compound  space group  method  result  experiment
LiNbN$_2$  R$\bar{3}$m, No. 166  SCAN  mass density 5.13 g cm⁻³  -
wurtzite cadmium telluride  P6$_3$mc, No. 186  DFT-HSE06  Heyd–Scuseria–Ernzerhof (HSE06) bulk modulus B 39 GPa; elastic shear modulus μ at the HSE06 level 15 GPa; Young's modulus calculated with HSE06 39 GPa; mean sound speed 1.81 km/s; G$_{min}$ 12.3 GPa  CdTe (4-coordinated): bulk modulus = 42 GPa; CdTe (F-43m): shear modulus = 14.2 GPa; CdTe (cubic, F-43m): Young's modulus = 36.52 GPa
PtAlCrSe$_4$  P$\bar{4}$m2, No. 115  r2SCAN+rVV10  calculated bandgap 0.0 eV  -
TiV$_2$O$_4$  Fd$\bar{3}$m, No. 227  DFT-r2SCAN  mass density 4.67 g cm⁻³; formation energy ΔE$_{cp}$ relative to the most competing phases 13 meV/atom; cohesive energy 6.40 eV atom⁻¹  -